Simulation summary

[r2SCAN+rVV10] FrRb2Br3 (P-3m1): valence-band hole effective mass within the ab plane = 3.9 mₑ, c-axis hole mass m_h,c = 4.2 mₑ
[DFT-r2SCAN] RbInW2O8 (P-3m1): valence-band hole effective mass within the ab plane = 3.6 mₑ, c-axis hole mass m_h,c = 3.9 mₑ
[r2SCAN+rVV10] RbBiGeS4 (P21/c): hole mass along the b-axis = 1.2 mₑ, valence-band hole effective mass at an angle of 12° to the reciprocal axis a* = 3.5 mₑ, hole effective mass m_h* at 12° from [001] = 7.3 mₑ
[r2SCAN+rVV10] C14H17N3S (P-1): hole mass m_h at 14 degrees from [1−1−1] = 3.2 mₑ, hole mass m_h at 14 degrees from [110] = 14 mₑ, hole mass m_h at 8 degrees from [1−11] = 27 mₑ
[r2SCAN+U+rVV10] KFe2Br8 (C2/m): hole mass along the b-axis = 1.1 mₑ, hole effective mass m_h* at 2° from [001] = 12 mₑ, valence-band hole effective mass at an angle of 2° to the reciprocal axis a* = 36 mₑ
[r2SCAN+rVV10] C15H16N2S (P-1): hole mass m_h at 12 degrees from [1−10] = 3.6 mₑ, hole mass m_h at 14 degrees from [10−1] = 12 mₑ, hole mass m_h at 10 degrees from [111] = 36 mₑ
[r2SCAN+rVV10] Rb2NaCdCl5 (Cmc21): effective mass of holes in the a direction = 2.7 mₑ
[DFT-r2SCAN] GaH2P3O10 (P21/c): hole mass along the b-axis = 19 mₑ
[r2SCAN+rVV10] CsPb2PuBr8 (P2/m): hole effective mass m_h* at 16° from [001] = 44 mₑ
[r2SCAN+rVV10] Ba3Bi2 (P-3m1): valence-band hole effective mass within the ab plane = 0.96 mₑ, c-axis hole mass m_h,c = 0.13 mₑ
[r2SCAN+rVV10] DySI (Pmmn): c-axis hole mass m_h,c = 0.77 mₑ, effective mass of holes in the a direction = 0.88 mₑ, hole mass along the b-axis = 1.3 mₑ
[r2SCAN+rVV10] Rb2K3Br5 (C2/m): m_h* (17° from c*) = 2.4 mₑ, hole effective mass at 17 degrees from the crystallographic a direction = 6.8 mₑ, hole mass along the b-axis = 12 mₑ
[DFT-r2SCAN] BaAcPuO6 (P-31c): valence-band hole effective mass within the ab plane = 3.8 mₑ, c-axis hole mass m_h,c = 2.1 mₑ
[DFT-r2SCAN] ordered K1.5Na0.5SO4 (P-3m1): valence-band hole effective mass within the ab plane = 8.3 mₑ, c-axis hole mass m_h,c = 5.5 mₑ
[r2SCAN+rVV10] CdIn6Br8 (R-3): valence-band hole effective mass within the ab plane = 1.6 mₑ, c-axis hole mass m_h,c = 5.5 mₑ
[DFT-r2SCAN] NaSn2F5 (P42/nbc): valence-band hole effective mass within the ab plane = 1.9 mₑ, c-axis hole mass m_h,c = 1.8 mₑ